First-principles data

- PdCu₃N (Pm3̄m), P_N center, 1 in 7: HSE12s (remark: doubtful: the k-points may have missed a band edge, or a crossing of bands) density of states within about 0.4 eV of the Fermi level 0.056 states/eV per atom